Compound & System & Theory & Remark & Result \\
\hline
bare Mo(110) surface & AlCl3 adsorbed on a full inhibitor layer of (dimethylamino)trimethylsilane (bound by SiMe3(NMe2) → SiC5H14N* + ½ H2; 2.0 per nm²), 1.54 nm² cell & rev-vdW-DF2//r²SCAN+rVV10 & not checked against measurements; the inhibitors move aside, over an unknown barrier & molecular adsorption energy (negative if bound) -1.99 eV \\
bare Cu(111) surface & HfCl4 adsorbed on a full inhibitor layer of 1,2-ethanedithiol (bound by ethanedithiol → C2H5S2* + ½ H2; 6.1 per nm²), 1.48 nm² cell & rev-vdW-DF2//r²SCAN+rVV10 & not checked against measurements & molecular adsorption energy (negative if bound) -0.65 eV \\
pristine (100) surface of TiN & Mo(CO)6 adsorbed on a full inhibitor layer of bis(dimethylamino)dimethylsilane (bound by SiMe2(NMe2)2 → SiC4H12N* + C2H6N*; 1.1 per nm²), less one molecule per cell,, 1.78 nm² cell & transition-state theory on r²SCAN+rVV10 & not checked against measurements; its electronic state is in doubt; with estimated vibrations & Arrhenius activation energy of molecular desorption (250 °C) 1.81 eV; log10 of the prefactor of molecular desorption in s⁻¹ (250 °C) 18.9; log10 of the rate constant of molecular desorption in s⁻¹ (150 °C) -2.7; log10 of the rate constant of molecular desorption in s⁻¹ (250 °C) 1.4; log10 of the rate constant of molecular desorption in s⁻¹ (350 °C) 4.2 \\
bare W(110) surface & reaction W(CO)6 → W(CO)5* + CO* at a full inhibitor layer of (dimethylamino)trimethylsilane (bound by SiMe3(NMe2) → SiC5H14N* + ½ H2; 2.0 per nm²), 1.48 nm² cell, gas at 10 Pa & transition-state theory on r²SCAN+rVV10 & not checked against measurements; a structure isn't fully relaxed; from a constrained structure, not a true saddle; the inhibitors move aside, over an unknown barrier; the top is only an upper limit; the top may be a constrained point on the way into the layer; with estimated vibrations & log10 of the prefactor of the reaction from the adsorbed state in s⁻¹ (250 °C) 9.1 \\
bare Ru(0001) surface & reaction Ir(acac)3 → C15H20IrO6* + H* (by C-H scission; Ir(acac)3 = tris(acetylacetonato)iridium), 1.57 nm² cell & RPBE//r²SCAN+rVV10 & not checked against measurements & reaction energy (from the separated reactants to the adsorbed products, with the surface annealed) 0.99 eV \\
amorphous HfO$_{2}$ with 6.7 OH/nm² & reaction O-H* + ZrCl4 → O-ZrCl3* + HCl at a full inhibitor layer of (dimethylamino)trimethylsilane (bound by SiMe3(NMe2) + H* → SiC3H9* + C2H7N; 2.5 per nm²), 1.19 nm² cell & optB88-vdW//r²SCAN+rVV10 & not checked against measurements; one patch of a glass that a learned potential made & transition-state energy (relative to the separated reactants) -0.30 eV; activation barrier (from the adsorbed state) 0.82 eV; shift of the transition-state energy by the inhibitor (inhibited less uninhibited surface, each at its best site) 1.18 eV; reaction energy (from the separated reactants to the adsorbed products) -0.57 eV; reaction energy (from the separated reactants to the separated products) -0.33 eV \\
methylated amorphous SiO$_{2}$ with 2.8 × 10¹⁴ Si-CH$_{3}$/cm² and 1.4 × 10¹⁴ OH/cm² (SiOCH model) & dicobalt hexacarbonyl tert-butylacetylene adsorbed, 1.45 nm² cell, gas at 10 Pa & transition-state theory on r²SCAN+rVV10 & not checked against measurements; one patch of a glass that a learned potential made; the slab may have a lower form & log10 of the equilibrium fractional coverage by the intact molecule, ignoring reactions (250 °C) -8.2 \\
a-Si$_{3}$N$_{4}$ with an areal density of 4.3 per nm² for NH$_{2}$ and 4.3 per nm² for NH & reaction [C4H10O3Si]H* + MoCl5 → [C4H10O3Si]MoCl4* + HCl at a full inhibitor layer of butyltrihydroxysilane (bound by Si(nBu)(OH)3 + NH2* → SiC4H11O3* + NH3; 3.4 per nm²), 1.16 nm² cell, gas at 10 Pa & transition-state theory on r²SCAN+rVV10 & not checked against measurements; from a constrained structure, not a true saddle; its edge-sharing tetrahedra may be unusually reactive; one patch of a glass that a learned potential made; the slab has a lower form; with estimated vibrations & log10 of the reverse rate constant in s⁻¹ (400 °C) 10.0; log10 of the reaction probability per collision (400 °C) -8.3 \\